When the deformation-type intrinsic stacking fault (I2) on (0001) in BeO (P63mc) (2% biaxial compressive strain in the plane) is calculated with LDA on r²SCAN geometries (remark: not checked against measurements), the fault energy per unit area is 45.5 mJ/m².
When a Ga atom (neighbours O at 1.86, 1.86, 1.87 and 1.92 Å; H at 1.99 Å; nearest metal Zn at 2.89 Å; 1.99 Å from the defect) at interstitial H (charge 0; as H on metal; nearest metals Zn at 1.7 Å, Ga at 2.0 Å, In at 2.9 Å, In at 3.0 Å and Ga at 3.2 Å) in amorphous indium gallium zinc oxide with an atomic ratio of In:Ga:Zn = 2:1:2 is calculated with LAK on r²SCAN geometries (remark: a learned potential made the glass; the structure isn't a minimum in HSE06; the isotropic part lacks core polarization; this form is never the stable one in HSE06), the isotropic hyperfine coupling a_iso of gallium-69 is -113 MHz, the smallest-magnitude principal value of the ⁶⁹Ga hyperfine tensor is -108 MHz, the ⁶⁹Ga hyperfine tensor eigenvalue of second-largest magnitude is -115 MHz and the principal ⁶⁹Ga HFCC (largest in magnitude) is -116 MHz.
We ran CCSD(T)//PBE0-D3(BJ) on the gas-phase reaction NbCl4(NiPr2) → NbCl4 + NiPr2 (remark: not checked against measurements) and found that its BDE at 298 K is 262.7 kJ mol⁻¹.
We ran optB88-vdW//rev-vdW-DF2 on β-PtO2 (Pnnm) (remark: not checked against measurements) and found that its enthalpy of formation at 298 K from solid Pt and O2 gas at 1 bar (harmonic approximation) is -0.664 eV/atom.
When an isolated neutral Pt–Pb atom pair (lowest-lying electronic state obtained) is calculated with scalar-relativistic r²SCAN, the highest occupied orbital eigenvalue εH at 1 Å is -6.06 eV, the highest occupied orbital eigenvalue εH at 1.1 Å is -6.04 eV, the highest occupied orbital eigenvalue εH at 1.2 Å is -5.43 eV, the highest occupied orbital eigenvalue εH at 1.3 Å is -4.85 eV, the highest occupied orbital eigenvalue εH at 1.4 Å is -4.31 eV and the highest occupied orbital eigenvalue εH at 1.5 Å is -4.00 eV.
We ran B2GP-PLYP-D3(BJ)//ωB97X-D3(BJ) on the gas-phase dissociative ionization e⁻ + B(vinyl)Cl2 → B(vinyl)Cl⁺ + Cl + 2 e⁻ (remark: not checked against measurements) and found that its thermochemical reaction threshold ΔE(0 K) is 11.76 eV.
We ran PBE0-D3(BJ) on the gas-phase reaction HfCl3(NHMe) → HfHCl3 + HN=CH2 (remark: not checked against measurements) and found that its ΔH_298K for the reaction is 248.5 kJ mol⁻¹ and its reaction entropy change at 298 K, 1 bar is 150 J/(mol K).
We ran PBEsol + Boltzmann transport with a constant mean free path on orthorhombic WP (crystal structure from r2SCAN, cell edges b, a, c in order of increasing length) (remark: the same calculation in r2SCAN missed its lab check; so anisotropic that a polycrystal's value can lie far from the mean) and found that its ordinary low-field Hall coefficient RH for B ∥ a at 295 K (negative for electrons) is -2.69 ×10⁻¹⁰ m³/C, its weak-field ordinary Hall coefficient at 295 K with the magnetic field along the b axis is -6.91 ×10⁻¹⁰ m³/C, its low-field ordinary Hall coefficient RH at 295 K for B ∥ c is 2.48 ×10⁻¹⁰ m³/C and its ordinary ⟨RH⟩ (295 K, B → 0, orientation average) is -2.37 ×10⁻¹⁰ m³/C.
We ran ωB97M-V//r²SCAN+rVV10 on the reaction N-MoF5* + N2H4 → N-MoF4(NHNH2)* + HF (co-reactant's ligand exchange; following N-H* + MoF6 → N-MoF5* + HF; the grafted Mo is bonded to one N of the surface; one surface proton has also moved) on β-Si3N4(0001) bearing 6.0 NH2 groups and 6.0 NH groups per nm² (1.50 nm² slab cell) (remark: r2SCAN+rVV10 missed its lab check on barriers; a higher saddle may lie on the way; its electronic state is in doubt; the saddle covers only a later part of the step) and found that its activation energy of the reverse reaction starting from the adsorbed products is 0.55 eV and its ΔE‡_overall, largest rise from any state to a subsequent one, desorption step included is 1.01 eV.
When the reaction O-GaEt2* + H2O → O-GaEt(OH)* + C2H6 (co-reactant's ligand exchange; following O-H* + GaEt3 → O-GaEt2* + C2H6; the grafted Ga is bonded to one O and one OH of the surface) on α-cristobalite SiO2(101) with 4.9 Q3 silanols (single Si-OH) per nm² (1.63 nm² slab cell) is calculated with HSE06-D3(BJ)//r²SCAN+rVV10 (remark: not checked against measurements), the adsorption energy of the reactant before it reacts (negative values mean binding) is -0.90 eV, the reaction energy with both reactants and products at infinite separation is -0.67 eV, the best-site reaction energy including product desorption, from separated reactants to separated products (best of the sites found) is -1.10 eV, the energy change from separated reactants to products still adsorbed on the surface is -0.87 eV and the E_des of the gaseous product is 0.20 eV.
We ran r²SCAN-D4//ωB97X-D3(BJ) on gaseous ScMe (name: methylscandium) and found that its ΔE_elec(triplet − singlet) is 0.08 eV.
We ran r²SCAN+rVV10 on wurtzite ZnO with 66.7% Mg on the cation sublattice ((0001) growth plane, +1% biaxial strain, disorder represented by a single quasi-random Mg32Zn16O48 supercell) (remark: this method missed its lab check) and found that its high-frequency relative permittivity ε∞ perpendicular to c is 3.19 and its high-frequency dielectric constant parallel to the c axis is 3.26.
We ran r²SCAN+rVV10 on HNMe2 adsorbed on bare TiN(111), ending in Ti (coverage 1.08 × 10¹⁴ cm⁻², molecular state) (remark: the slab's magnetism is unchecked; the slab's magnetism is probably much exaggerated; at best metastable, as a reacted form is lower in r2SCAN+rVV10) and found that its total Bader charge summed over the adsorbate atoms, net of nuclear charge is -0.10 e, its work function shift upon adsorption is -0.99 eV and its adsorbate spin magnetic moment from Hirshfeld partitioning (absolute value) is 0.26 μB.
When Pt6 cluster adsorbed on clean AlN(10-10) (putative global minimum, unreacted with the surface) is calculated with GGA-PBEsol (remark: the same calculation in r2SCAN+rVV10 missed its lab check; a larger cell may hold a lower, longer shape), the energy gain per atom on clustering of isolated adatoms (positive if clustering is favorable) is 0.98 eV, the energy cost of splitting off one atom as an isolated adatom is 1.61 eV, the ΔE per atom relative to bulk metal is 0.96 eV, the fragmentation energy, N → 4 + 2 atoms, both fragments adsorbed is 2.23 eV and the fragmentation energy, N → 3 + 3 atoms, both fragments adsorbed is 2.48 eV.
We ran r²SCAN+rVV10 + SOC on an Si atom at an interstitial site inside a suspended 2H-WSe2 monolayer (remark: the same atoms are lower as another defect; such values missed their lab check) and found that its (+/0) charge transition level above the VBM is -0.24 eV, its (+/0) charge transition level below the CBM is 1.65 eV, its position of the +1/0 defect transition level relative to E_vac is -5.33 eV, its (0/−) charge transition level above the VBM is 1.79 eV, its (0/−) charge transition level below the CBM is -0.38 eV and its position of the 0/-1 defect transition level relative to E_vac is -3.30 eV.
When an O atom (bonded to 3 In; 2.85 Å from the defect) at interstitial H (charge -1; as a hydroxyl; nearest metals In at 2.3 Å, In at 2.6 Å, In at 2.7 Å, In at 2.8 Å and In at 3.0 Å) in amorphous form of In2O3 is calculated with LAK on r²SCAN geometries (remark: such values missed their lab check; a learned potential made the glass; it may ionize in a larger cell; metals trap two of the electrons, and in HSE06 such forms are almost never as stable as charge +1; includes a lasting rearrangement of the glass), the ¹⁷O quadrupole coupling constant (C_Q) is 5.30 MHz.
When the aqueous equilibrium [Sn(OH)4(H2O)2] + NO3⁻ + H⁺ ⇌ [Sn(NO3)(OH)3(H2O)2] + H2O (ligand, in any protonation state: nitrate) is calculated with ωB97M-V/SMD//B3LYP-D4 with no outer waters and a literature proton hydration energy (remark: not checked against measurements, and ωB97M-V/SMD's mean absolute error on binding constants is 8.1 log units), the logarithmic equilibrium constant log K at 25 °C is -0.4 and the ΔrG° at 25 °C is 2.1 kJ mol⁻¹.
We ran LAK ΔSCF on r²SCAN geometries on an O atom (of a hydroxyl; neighbours In at 2.08 Å (which has 4 O), In at 2.18 Å (6 O); H at 0.977 Å; 0.98 Å from the defect) at interstitial H (charge -1; as a hydroxyl; nearest metals In at 2.6 Å, Zn at 2.7 Å, In at 2.7 Å, Ga at 3.0 Å and Ga at 3.1 Å) in low-density a-InGaZnO4 model with ρ = 4.75 g·cm⁻³ (remark: a learned potential made the glass; metals trap two of the electrons, and in HSE06 such forms are almost never as stable as charge +1; without the cell's charged background, about 0.2 eV higher per unit of positive charge) and found that its XPS chemical shift ΔEb of the O 1s level relative to its mean in the defect-free film is 1.23 eV.
When the aqueous cleavage of the B-O bond of B(OH)2-OB(OH)2 (a cluster model of B2O3) by F⁻ (3 further explicit waters, etchant at 1 mol/L, associative path) is calculated with ωB97M-V/SMD//B3LYP-D4 (remark: this method missed its lab check; the change with temperature is unreliable), the maximum Gibbs energy rise from the reactants or any minimum to a later transition state at 80 °C is 78.7 kJ mol⁻¹ and the log10 of the per-bond transition state theory rate in s⁻¹ at 80 °C in 1 M etchant is 1.2.
We ran GGA-PBEsol on wurtzite AlN with Zn on 25% of the cation sites and Si on 25% of the cation sites (stress-free, one quasi-random Al24Zn12Si12N48 cell, single domain) (remark: the same calculation in r2SCAN+rVV10 missed its lab check) and found that its piezoelectric strain constant d33 is 4.2 pm/V, its piezoelectric strain constant d31 is -1.9 pm/V, its piezoelectric strain constant d15 is -3.4 pm/V and its thin-film piezoelectric coefficient d33,f along c, substrate-clamped is 3.07 pm/V.
When the third transition state in the aqueous oxidation of the Ge-Ge bond of GeH(GeH3)(OH)-GeH3 (a cluster model of germanium) by peracetic acid (3 further explicit waters, etchant at 1 mol/L, multistep oxidation; at this point: Ge-O forms, Ge-Ge breaks and O-O breaks) is calculated with ωB97M-V/SMD//B3LYP-D4 (remark: probably too high, as this functional overestimates saddles with a long O-O bond), the Wiberg bond index of the Ge–Ge bond to the leaving group is 0.67, the IAO charge on the central Ge atom is 0.66 e and the leaving-germanium IAO charge is 0.34 e.
When gaseous SnF2 (name: tin difluoride) is calculated with binary-encounter-Bethe (BEB) theory on Hartree-Fock orbitals with an ωB97M-V threshold (remark: not checked against measurements), the electron impact energy at maximum σ_ion is 93 eV.
When the reaction Cl(surface) + 1/2 F2(g) → F(surface) + 1/2 Cl2(g) on Si(111):Cl, one Cl on each top Si atom, after substituting F for 0.9 Cl per nm² (lateral cell area of 1.15 nm²) is calculated with HSE06//r²SCAN+rVV10 (remark: r2SCAN+rVV10 missed its lab check on metals), the mean ΔE_rxn from zero up to this coverage is -2.17 eV.
We ran r²SCAN-D4//ωB97X-D3(BJ) on the gas-phase dissociative electron attachment e⁻ + Ru(cod)(CO) → Ru(cod)⁻ + CO (cod: 1,5-cyclooctadiene) (remark: not checked against measurements) and found that its thermochemical reaction threshold ΔE(0 K) is 1.87 eV.
When the reaction Hf(NMe2)4 → C8H23HfN4* + H* (by C-H scission; Hf(NMe2)4 = tetrakis(dimethylamido)hafnium) at a full inhibitor layer of ethanol (bound by EtOH → C2H5O* + ½ H2; 6.7 per nm²), less one molecule per cell, on clean W(110) (1.48 nm² periodic slab, gas held at 10 Pa) is calculated with transition-state theory on optB88-vdW//r²SCAN+rVV10 (remark: not checked against measurements; its electronic state is in doubt; the reference layer relaxed to a lower form; with estimated vibrations), the Arrhenius activation energy Ea with the adsorbed state as initial state, T = 250 °C is 1.24 eV and the log10(k/s⁻¹) from the adsorbed state at 250 °C is -3.5.
We ran LAK on r²SCAN geometries on Be-doped GaN (P63mc, 2.78% of Ga sites substituted, 1.2×10²¹ cm⁻³) (regularly spaced neutral dopants, constrained to the pristine r2SCAN cell, no SO coupling) (remark: not checked against measurements) and found that its VBM energy of the doped crystal relative to the pristine VBM, after alignment at the host cores is 0.076 eV, its Bloch spectral weight of the VB edge is 96 %, its beryllium character of the valence band edge is 0.5 %, its ΔE_CBM (doped minus undoped, host cores aligned) is 0.082 eV, its Bloch character retained by the conduction band edge is 99 % and its atom-projected weight of Be at the conduction band edge EC is 0.4 %.
When an extra Cu atom in borophosphosilicate glass with three B and two P to 14 Si (charge +1, mean over cells' lowest sites) is calculated with r²SCAN (remark: the glass is a bond-switching model), the Bader charge of Cu is 0.74 e and the spin moment of the whole cell (N↑ − N↓) is 0 μB.
We ran B3LYP-D4/C-PCM with no outer waters on the aqueous species CoCl5(H2O)²⁻ (singlet state, octahedral geometry) (remark: a closed shell was kept, though an open one is lower; a species may have a lower form) and found that its smallest bond length between Co and Cl is 2.261 angstrom, its longest bonded Co–Cl distance is 2.325 angstrom and its Co–OH2 bond length is 2.018 angstrom.
When an O atom (bonded to 2 In and 1 Ga; 3.56 Å from the defect) at an O vacancy holding one H (charge +1; as H on metal; the missing O was bonded to 4 In; nearest metals In at 2.1 Å, In at 2.2 Å, In at 2.3 Å, In at 3.0 Å and Ga at 3.3 Å) in amorphous In-Ga-O with In:Ga = 3:1 is calculated with LAK on r²SCAN geometries (remark: such values missed their lab check; a learned potential made the glass), the ¹⁷O quadrupole coupling constant (C_Q) is 4.27 MHz.
We ran r²SCAN+rVV10 on wurtzite AlN with In on 33.3% of the cation sites (stress-free, one quasi-random Al32In16N48 cell, lowest unconstrained path found for polarization reversal in 48 formula units) and found that its VTS per cation is 24.42 Å³, its c/a (TS) is 1.643 and its theoretical Eg (at the transition state) is 2.02 eV.
When the gas-phase dissociation TiCl3(NHMe) → TiCl2(NHMe) + Cl is calculated with CCSD(T)//ωB97X-D3(BJ) (remark: not checked against measurements; some of this molecule's thresholds have a large triples correction), the 0 K bond dissociation energy is 4.22 eV.
We ran r²SCAN+rVV10 on Sn-doped wurtzite Zn0.67Mg0.33O with Sn on 2.08% of cation sites and charge-compensating vacancies on 2.08% of cation sites (zero external stress, random alloy modelled by one Zn30Mg16SnO48 SQS) and found that its mass per unit volume is 4.770 g cm⁻³, its effective polar phonon frequency for E ⊥ c is 432 1/cm and its effective polar optical phonon frequency parallel to the c axis is 350 1/cm.